DFT results

compound  symmetry  method  result  observed
MoF3  Pm-3m  r2SCAN+U  volumetric mass density 3.66 g/cm^3; decomposition energy (negative if stable) 28 meV per atom  MoF3 (R-3c): density = 4.64 g/cm³
NaMgSc3F12  P3, #143  DFT (r2SCAN)  volumetric mass density 3.77 g/cm^3; energy of cohesion 5.46 eV per atom  -
Dy2S3  R32, #155  DFT (r2SCAN)  volumetric mass density 5.23 g/cm^3  Dy2S3 (monoclinic, P21/m): density = 6.08 g/cm³ (298 K)
CsTaCl6  P63mc, #186  DFT (r2SCAN)  volumetric mass density 3.12 g/cm^3; decomposition energy (negative if stable) 11 meV per atom; energy of cohesion 3.90 eV per atom  -
KRhIrSb2  P4/nmm, #129  DFT (r2SCAN)  volumetric mass density 7.58 g/cm^3; decomposition energy (negative if stable) -1 meV per atom; energy of cohesion 4.16 eV per atom; DOS at E_F 0.32 per eV per atom  -
KTaS3  P21  r2SCAN+rVV10  volumetric mass density 4.23 g/cm^3; energy of cohesion 4.99 eV per atom  -
ScBeSi  P63/mmc  DFT (r2SCAN)  volumetric mass density 3.01 g/cm^3; decomposition energy (negative if stable) -32 meV per atom; energy of cohesion 4.79 eV per atom; DOS at E_F 0.41 per eV per atom  -
Rb2Ba2Sr2W2O11  P1, #1  DFT (PBEsol)  volumetric mass density 6.35 g/cm^3  -
BaZnH4  P21/m, #11  DFT (r2SCAN)  volumetric mass density 4.09 g/cm^3; energy of cohesion 2.57 eV per atom  -
CsCrF4  P-1  r2SCAN+U  volumetric mass density 4.05 g/cm^3; decomposition energy (negative if stable) 9 meV per atom  -
Co2ZnGa2  C2/m, #12  DFT (r2SCAN)  volumetric mass density 7.77 g/cm^3; decomposition energy (negative if stable) 96 meV per atom; energy of cohesion 3.39 eV per atom; DOS at E_F 0.54 per eV per atom  -
Li3Co4S8  P-3m1  DFT (r2SCAN)  volumetric mass density 3.85 g/cm^3; decomposition energy (negative if stable) 30 meV per atom; energy of cohesion 3.93 eV per atom; DOS at E_F 0.51 per eV per atom  -